Computed values

1. hexagonal FeCoSi (iron cobalt silicide) [P6$_{3}$/mmc, hexagonal]: DFT (PBEsol) magnetization M 0.72 μB per atom